compound; system; method; r_min(Nb–N), charge state q = +2 [Å]; off-center displacement of Nb (charge state +2) [Å]; r_min(Nb–N), charge state q = +1 [Å]; off-center displacement of Nb (charge state +1) [Å]; r_min(Nb–N), charge state q = 0 [Å]; off-center displacement of Nb (charge state 0) [Å]
cubic BN; Nb_B; HSE06 hybrid DFT; 1.83; 0.04; 1.87; 0.03; 1.90; 0.02